Calculated properties

crystal & case & method & remark & result \\
\hline
Sn_6/H:Si(100)-(2×1), each dimer atom singly H-capped & lowest-lying isomer found, unreacted with the support & HSE06+D3(BJ)//r2SCAN+rVV10 & the same calculation in r2SCAN+rVV10 missed its lab check; includes a change of depth between the clusters; rests on an intact structure that is metastable against reacting with the surface & energy to split into adsorbed clusters of 4 and 2 atoms 2.78 eV \\
Sn_6 supported on β-Si3N4 (10-10) with 4.5 NH2 per nm² and 4.5 NH per nm² & lowest-lying isomer found, unreacted with the support & PBEsol & the same calculation in r2SCAN+rVV10 missed its lab check & energy to split into adsorbed clusters of 4 and 2 atoms 2.60 eV; energy to split into adsorbed clusters of 3 and 3 atoms 3.78 eV \\
a 6-atom Fe cluster on a free monolayer of MoS2, with one top S in 16 missing & lowest form found, unreacted with the surface & r2SCAN+rVV10 & this method missed its lab check; each separated part has a vacancy of its own; rests on an intact structure that is metastable against reacting with the surface & energy to split into adsorbed clusters of 4 and 2 atoms 0.32 eV; energy to split into adsorbed clusters of 3 and 3 atoms 0.28 eV \\
a 6-atom Mo cluster on bare α-MoO3(010) & lowest form found, unreacted with the surface & HSE06+D3(BJ)//r2SCAN+rVV10 & the same calculation in r2SCAN+rVV10 missed its lab check; an atom lies within the surface; includes a change of depth between the clusters; a larger cell may hold a lower, longer shape; the program warned about an electronic state & energy to split into adsorbed clusters of 4 and 2 atoms -1.07 eV \\
cluster of 6 Fe atoms on the bare GaAs(110) surface & lowest-lying isomer found, unreacted with the support & rev-vdW-DF2 & the same calculation in r2SCAN+rVV10 missed its lab check; includes a change of depth between the clusters; a larger cell may hold a lower, longer shape; rests on an intact structure that is metastable against reacting with the surface & energy to split into adsorbed clusters of 4 and 2 atoms 0.56 eV \\